{"compound": "CH3C on the Si/Ti-terminated (0001) surface of Ti5Si3", "method": "r2SCAN+rVV10//rev-vdW-DF2", "remark": "the same calculation in rev-vdW-DF2 missed its lab check; run without spin, with rev-vdW-DF2's change with spin added; the program warned about an electronic state", "formation energy (against CH4(g) and H2(g)) [eV]": 0.82}
{"compound": "(In + Mo)-doped rutile TiO2 (8-f.u. cell, Ti sites substituted with 2 In and 1 Mo)", "system": "zero-stress geometry, most favorable configuration found, SG Imm2, directions from the ideal rutile cell, a ≤ b", "method": "PBEsol on r2SCAN+rVV10 geometries", "remark": "not checked against measurements", "mean Born effective charge of Ti along a [e]": 5.37, "mean Born effective charge of Ti along b [e]": 5.37, "mean Born effective charge of Ti along c [e]": 6.41, "mean Born effective charge of Mo along a [e]": 5.79, "mean Born effective charge of Mo along b [e]": 5.79, "mean Born effective charge of Mo along c [e]": 6.46}
{"compound": "BaTiO3 (perovskite)", "system": "+1% biaxial strain in the (001) film plane, Amm2 symmetry, axes of the pseudocubic cell with a ≤ b", "method": "PBEsol", "remark": "not checked against measurements", "mean polar displacement of Ti along a [Å]": 0.134, "mean polar displacement of Ti along b [Å]": 0.134, "mean polar displacement of Ti along c [Å]": 0.000}
{"compound": "[Zr(C2O4)(H2O)6]2+ cation in aqueous media", "system": "dodecahedral, singlet, ligand bound by 2 carboxyl O; ligand, in any protonation state: oxalate", "method": "B3LYP-D4/C-PCM with 12 explicit outer waters", "mean bond length from Zr to the ligand's carboxyl O [Å]": 2.185, "mean bond length from Zr to water [Å]": 2.239, "number of hydrogen bonds donated to the outer waters": 11, "number of hydrogen bonds accepted from the outer waters": 3}
{"compound": "gas-phase dissociation RuCpEt⁺ → RuCp⁺ + C2H5", "method": "ωB97M-V//ωB97X-D3(BJ)", "remark": "not checked against measurements", "dissociation energy at 0 K [eV]": 2.27}
{"compound": "InGaZnO4 in the amorphous state", "system": "H atom (neighbours Ga at 1.60 Å (which has 3 O), In at 2.19 Å (4 O); nearest O at 2.56 and 2.74 Å) at an O vacancy holding two H (charge 0; as two H on metals; the missing O was bonded to 1 In, 1 Ga and 1 Zn; nearest metals Ga at 1.8 Å, Zn at 2.2 Å, In at 2.3 Å, Zn at 2.8 Å and Ga at 3.6 Å)", "method": "LAK on r2SCAN geometries", "remark": "such values missed their lab check, which had only other elements; a learned potential made the glass; includes a lasting rearrangement of the glass", "quadrupole coupling C_Q of ²H [MHz]": 0.074, "field-gradient asymmetry η": 0.21}
{"compound": "amorphous indium gallium zinc oxide with an atomic ratio of In:Ga:Zn = 3:1:1", "system": "O atom (of a hydroxyl; neighbours In at 2.20 Å (which has 5 O), In at 2.21 Å (6 O), In at 2.38 Å (6 O); H at 1.009 Å; 1.01 Å from the defect) at interstitial H (charge +1; as a hydroxyl; nearest metals In at 2.6 Å, In at 2.6 Å, In at 2.8 Å, In at 2.9 Å and In at 3.1 Å), 1 eV line broadening, absolute energy scale set by the measured peak of ZnO", "method": "r2SCAN with half a core hole", "remark": "such values missed their lab check; a learned potential made the glass", "onset of the O K-edge absorption (where the cross-section reaches 0.25 Mb) [eV]": 533.08, "centroid of the O K-edge absorption (over 528 to 548 eV) [eV]": 539.58, "peak energy of the O K-edge absorption (1st of 2 peaks) [eV]": 534.6, "peak energy of the O K-edge absorption (2nd of 2 peaks) [eV]": 539.6}
{"compound": "unimolecular decomposition C2H3⁻ → H + CH2C⁻ in vacuum", "system": "parent molecule: vinyl radical", "method": "ωB97M-V//ωB97X-D3(BJ)", "remark": "not checked against measurements", "dissociation energy at 0 K [eV]": 3.52}
{"compound": "tetragonal (P42/nmc) HfO2 with In on 18.8% of the cation sites and compensating vacancies on 4.69% of the O sites", "system": "stress-free, one quasi-random Hf26In6O61 cell", "method": "HSE06", "remark": "the same calculation in r2SCAN+rVV10 missed its lab check; the tetragonal cell is distorted, and is tetragonal only on average", "mean static permittivity (at fixed strain)": 23.5, "lowest principal static permittivity (at fixed strain)": 21.5, "middle principal static permittivity (at fixed strain)": 23.3, "highest principal static permittivity (at fixed strain)": 25.7}
{"compound": "polar orthorhombic (Pca21) Hf0.5Zr0.5O2 with Yb on 12.5% of the cation sites and compensating vacancies on 3.12% of the O sites", "system": "stress-free, one quasi-random Hf14Zr14Yb4O62 cell, single domain, axis 1 the long one and 3 along the polarization as counted from fluorite", "method": "r2SCAN", "remark": "not checked against measurements", "piezoelectric constant d31 [pm/V]": 1.5, "piezoelectric constant d32 [pm/V]": -3.2, "piezoelectric constant d15 [pm/V]": 3.0, "piezoelectric constant d24 [pm/V]": 9.9}
{"compound": "a-SiO2 (4.1 OH/nm²)", "system": "reaction [C7H18NO2Si]* + Ru(tmm)(CO)3 → [C7H18NO2Si]Ru(tmm)(CO)2* + CO (Ru(tmm)(CO)3 = tricarbonyl(trimethylenemethane)ruthenium) at a full inhibitor layer of (3-aminopropyl)triethoxysilane (bound by APTES + H* → SiC7H18NO2* + C2H6O; 1.4 per nm²), lateral cell area: 1.45 nm²", "method": "r2SCAN+rVV10", "remark": "not checked against measurements; an unconfirmed saddle; one patch of a glass that a learned potential made; other bonds change too; the slab has a lower form", "transition-state energy (relative to the separated reactants) [eV]": 1.05, "activation barrier (from the adsorbed state) [eV]": 1.69}
{"compound": "fluorinated α-Al2O3(0001), with 10.2 F per nm²", "system": "reaction Al(NH3)* + 3 F* → Al vacancy + AlF3(NH3)(g) at a top Al atom (originally bonded to 3 F and 3 O), in a rebuilt form of the surface, 1.37 nm² cell", "method": "HSE06-D3(BJ)//r2SCAN+rVV10", "remark": "not checked against measurements; a state may be metastable; the starting site has a lower form; the surface has many rebuilt forms, and lower ones may exist", "desorption energy of the etch product [eV]": 4.97}
{"compound": "wurtzite GaN", "system": "P-H pair (P(N)–H(i)), charge -1, Cs symmetry, local vibrational mode: the 2nd highest of 3", "method": "PBEsol at r2SCAN's lattice", "harmonic wavenumber [cm-1]": 1312}
{"compound": "clean W(110) vs. amorphous SiO2 with 4.1 OH/nm²", "system": "initial uptake of triethylaluminium after the inhibitor aniline (100 Pa; a full layer wherever it stays), 10 Pa precursor partial pressure", "method": "transition-state theory on r2SCAN+rVV10 (no better than guessing on published processes)", "remark": "this method missed its lab check on sticking probabilities; first steps on ideal surfaces, not a film's selectivity; one patch of a glass that a learned potential made; the slab has a lower form; this approach missed its lab check on selectivity; uptake on W(110) may be too high", "log10 of the uptake rate on W(110) over that on SiO2 (150 °C)": 0.0, "log10 of the uptake rate on W(110) over that on SiO2 (250 °C)": 0.0, "log10 of the uptake rate on W(110) over that on SiO2 (350 °C)": 0.0}
{"compound": "Ni(cyclo[CCHCHCHCH])(NO) adsorbed on Ni/Si-terminated NiSi(111)", "method": "RPBE//rev-vdW-DF2", "remark": "the same calculation in rev-vdW-DF2 missed its lab check; some starts fell apart, so it may be short-lived", "formation energy (against Ni(s), CH4(g), NH3(g), H2O(g) and H2(g)) [eV]": 8.94}
{"compound": "hydrolysis of the Ge-H bond of GeH2(SiH3)-H (SiGe cluster model) in water", "system": "neat H₂O, direct path not via an adduct, 3 added explicit H₂O", "method": "r2SCAN-D4/SMD//B3LYP-D4", "remark": "this method missed its lab check", "Gibbs energy of the reactant complex relative to the separated reactants (25 °C) [kJ/mol]": 21.9, "Gibbs energy of the transition state relative to the separated reactants (Ge-O forms, Ge-H breaks and 4 H transfers, 25 °C) [kJ/mol]": 168.0, "Gibbs energy of the product complex relative to the separated reactants (25 °C) [kJ/mol]": 20.1}